First-principles data

Formula	Symmetry	Case	Functional	Result
ZnCd3Se4	P-43m, No. 215	-	SevenNet-0 (machine-learned potential)	Voigt–Reuss–Hill shear modulus 13.49 GPa; E_VRH 36.89 GPa; C11 57.23 GPa; C12 40.78 GPa; C44 18.81 GPa; polycrystalline Poisson's ratio ν (Hill average) 0.367
Al2PdNi	P2_1/m, No. 11	-	PBE	DOS within ~0.2 eV of EF 0.329 states/eV per atom
Al3BiO6	R3, No. 146	-	PBEsol	ΔEf -2.48 eV per atom
Pb4SSe2Te	R3m, No. 160	+0.5% biaxial strain in the (0001) plane	PBE	volume 30.7 A^3/atom